{"compound": "V_Ga near the interface of pseudomorphic In0.5Ga0.5As on InP(001)", "system": "8.1 Å into the In0.5Ga0.5As from interface 1, at a site bonded to 4 As", "method": "hybrid DFT (HSE06)", "remark": "one site in one model; a broken-symmetry spin state", "net spin magnetic moment in charge state -1 [Bohr magnetons]": 0.00, "shortest As-As distance across the vacancy in charge state -1 [Å]": 3.53, "Hirshfeld spin population of the most spin-polarized atom, As, charge state -1 [Bohr magnetons]": 0.44}
{"compound": "an O vacancy with added S near the interface of amorphous Al2O3 on β-Ga2O3(-201)", "system": "1.1 Å into the β-Ga2O3 from interface 1", "method": "hybrid DFT (HSE06)", "remark": "one site in one model", "net spin magnetic moment in charge state +1 [Bohr magnetons]": 1, "nearest-neighbor distance of the S atom, to Ga, charge state +1 [Å]": 2.218, "Q(S) from IAO analysis, charge state +1 [e]": 0.13, "Hirshfeld spin population of the most spin-polarized atom, S, charge state +1 [Bohr magnetons]": 0.63}
{"compound": "H_i near the SiO2/Si0.5Ge0.5(001) interface, Si0.5Ge0.5 strained to Si", "system": "8.6 Å into the Si0.5Ge0.5 from interface 1, bonded to 1 Ge + 1 Si at charge +1, bonded to 1 Si at charge -1", "method": "hybrid DFT (HSE06)", "remark": "one site in one model", "net spin magnetic moment in charge state +1 [Bohr magnetons]": 0.00, "nearest-neighbor distance of the H atom, to Si, charge state +1 [Å]": 1.556, "Q(H) from IAO analysis, charge state +1 [e]": -0.11}
{"compound": "C at the Si site near the SiO2/polar 4H-SiC interfaces, model no. 3", "system": "3.2 Å into the 4H-SiC from interface 1, the Si face, (0001), of 4H-SiC against SiO2, at a site bonded to 4 C", "method": "hybrid DFT (HSE06)", "remark": "one site in one model", "net spin magnetic moment in charge state 0 [Bohr magnetons]": 0.00, "d(C–C), shortest bond of the C atom, q = 0 [Å]": 1.645, "Q(C) from IAO analysis, charge state 0 [e]": 0.10}